First-principles data

| compound | theory | remark | thermochemical threshold energy at 0 K [eV] |
|---|---|---|---|
| gas-phase electron-impact dissociative ionization Rh(OAc) + e⁻ → OAc⁺ (rearranged) + Rh + 2e⁻ | B2GP-PLYP-D3(BJ)//ωB97X-D3(BJ) | not checked against measurements; a ground state's spin is unsure; an atom's spin-orbit lowering may be too small | 11.16 |
| dissociative electron attachment to gas-phase AlF producing Al⁻ and F | r2SCAN-D4//ωB97X-D3(BJ) | not checked against measurements | 6.24 |